{"formula": "Sc2AuGa3", "sg": "P3m1", "xc": "PET-MAD-S 1.6 (machine-learned potential)", "remark": "without LO-TO splitting", "highest zone-center phonon [cm-1]": 242}
{"formula": "Mg3Sn2ZnO6", "sg": "P4mm", "case": "at 1.5 GPa", "xc": "r2SCAN meta-GGA", "electron effective mass [m_e]": 0.34}
{"formula": "NiPt3Te4", "sg": "Fmmm", "case": "ε_biax = +3% in the (001) plane, all other strains zero", "xc": "WC", "density of states within about 0.2 eV of the Fermi level [states/eV per atom]": 0.396}
{"formula": "HfZr2C2", "sg": "Immm", "xc": "HSE06 hybrid DFT", "computed band gap [eV]": 0.00}
{"formula": "NiAgPt", "sg": "Imma", "case": "at 4.5 GPa", "xc": "EAM (force field)", "volume [Å³/atom]": 13.9}
{"formula": "Ti2MoRh", "sg": "Fm-3m", "case": "in the Ti2MoCo lattice", "xc": "DFT (PBEsol)", "density of states within about 0.2 eV of the Fermi level [states/eV per atom]": 0.856, "mean Fermi velocity [10⁵ m/s]": 3.591}
{"formula": "Rb2PdH6", "sg": "Fm-3m", "case": "+1% (001) biaxial strain", "xc": "r2SCAN meta-GGA", "remark": "doubtful", "hole mass (harmonic mean over directions) [m_e]": 2.780}
{"formula": "V2Ni3Pd3", "sg": "Fmmm", "xc": "r²SCAN+rVV10", "computed band gap [eV]": 0.00}